Calculated properties

When an O atom (bonded to 2 In and 1 Ga; 2.60 Å from the defect) at an O vacancy (charge +2; the missing O was bonded to 3 In and 1 Zn; nearest metals In at 2.1 Å, Zn at 2.2 Å, In at 2.4 Å, In at 2.9 Å and Ga at 3.0 Å) in amorphous InGaZnO4 is calculated with r2SCAN (remark: such values missed their lab check; a learned potential made the glass), the ¹⁷O NMR quadrupolar coupling parameter C_Q is 6.20 MHz and the η (EFG) is 0.13.